Simulation summary

## H diffusion along the coincidence interface of Rh(111) with two sheets of graphene, commensurate 13:16 surface cells, θ = 13.9°, ε(graphene) = -1.6%, -1.6%
RPBE+D4 results
remark: the same calculation in r2SCAN missed its lab check; an idealized interface; its electronic state is unsure; its dispersion energy is unsure
migration barrier of the interstitial H (along [-101]): 0.22 eV
migration barrier of the interstitial H (along [1-21]): 0.22 eV

## H diffusion along the Σ11 (113)[1-10] symmetric tilt grain boundary in bcc Mo
RPBE results
remark: the same calculation in r2SCAN missed its lab check
migration barrier of the interstitial H (along [1-10]): 0.30 eV
migration barrier of the interstitial H (along [33-2]): 1.09 eV